{"formula": "Ga2SrSe4", "sg": "Cccm, No. 66", "case": "+2.4% biaxial strain parallel to (010), zero out-of-plane strain", "xc": "DFT (PBEsol)", "hole effective mass mh* harmonically averaged over directions [m_0]": 0.670, "total energy per atom referenced to zero strain [meV per atom]": 7.481, "average of the two in-plane principal stresses (tension taken as positive) [GPa]": 1.931}
{"formula": "Ti4Nb2CN5", "sg": "P-3m1", "xc": "DFT (r2SCAN)", "cell volume per atom [Å³ per atom]": 10.0}
{"formula": "PbSnSSe", "sg": "R3m", "xc": "HSE06@PBE", "remark": "doubtful: the step to a band edge, which was taken from another method's bands, may not hold here", "calculated bandgap [eV]": 0.00}
{"formula": "MnTe", "sg": "Cmcm, No. 63", "case": "-2% uniaxial deformation along [010]", "xc": "DFT (PBEsol)", "total magnetic moment per atom [μB per atom]": 0.00}
{"formula": "Zn2As2O7", "sg": "C2/m, No. 12", "case": "(010)-plane biaxial strain: -2%", "xc": "DFT (r2SCAN)", "lattice parameter along the a axis [angstrom]": 6.518, "cell length b [angstrom]": 8.696, "c lattice constant [angstrom]": 4.711, "D_calc [g/cm³]": 5.040, "nearest-neighbor distance averaged over all atoms [angstrom]": 1.748, "minimum distance from O to its nearest neighbors [angstrom]": 1.683}
{"formula": "Co3Fe", "sg": "Pm-3m", "xc": "DFT (PBEsol)", "elastic stiffness constant C44 [GPa]": 148.7, "highest spin magnetic moment among all atomic sites [μ_B]": 2.484, "Voigt-Reuss-Hill Poisson ratio ν_VRH": 0.308, "longitudinal wave speed cL in a polycrystal [km/s]": 6.202, "transverse wave speed cT in a polycrystalline solid [km/s]": 3.269, "elastic Debye temperature θD [K]": 495.9}
{"formula": "ordered Sn0.125Si0.875C", "sg": "P3m1, No. 156", "xc": "GFN1-xTB (tight binding)", "effective mass of electrons [m_0]": 0.82}
{"formula": "ordered Zr0.75Ti0.25S2", "sg": "Amm2, No. 38", "xc": "SevenNet-0 (machine-learned potential)", "heat of formation [eV/atom]": -1.29}
{"formula": "VWSe2Te2", "sg": "P3m1", "case": "on the lattice of NbWSe2Te2", "xc": "DFT-LDA", "total magnetic moment per atom [μB per atom]": 0.13}
{"formula": "AlFe2Mo", "sg": "Fm-3m, No. 225", "xc": "DFT-LDA", "lattice parameter along the a axis [angstrom]": 5.732, "D_calc [g/cm³]": 8.276, "nearest-neighbor distance averaged over all atoms [angstrom]": 2.482}
{"formula": "RuMo", "sg": "P4/mmm, No. 123", "xc": "DFT (PBEsol)", "mean density of states in a window of roughly ±0.2 eV centred on EF [states/eV per atom]": 1.082, "average Fermi velocity [10⁵ m/s]": 5.893}
{"formula": "wurtzite Si0.5Ge0.5", "xc": "DFT (PBEsol)", "relative energy E_rel (reference: Cm structure) [meV per atom]": 10.37}